DFT results

Formula, Case, Functional, Remark, "log₁₀ of the net reaction rate per surface site (s⁻¹) at 150 °C, side reactions ignored", "log₁₀ of the net reaction rate per surface site (s⁻¹) at 250 °C, side reactions ignored", "log₁₀ of the net reaction rate per surface site (s⁻¹) at 350 °C, side reactions ignored"
OH-terminated amorphous SiO₂ (4.1 OH nm⁻²), "reaction O-H* + Mo(NtBu)2(NMe2)2 → O-Mo(NtBu)2(NMe2)* + HNMe2 (Mo(NtBu)2(NMe2)2 = bis(tert-butylimido)bis(dimethylamido)molybdenum) at a full inhibitor layer of acetic acid (bound by AcOH + OH* → C2H3O2* + H2O; 3.4 per nm²), less one molecule per cell,, 1.45 nm² cell, gas at 10 Pa", transition-state theory on HSE06-D3(BJ)//r²SCAN+rVV10, not checked against measurements; an unconfirmed saddle; one patch of a glass that a learned potential made; the separated products may be too high; the slab has a lower form; with estimated vibrations, 4.1, 4.0, 3.3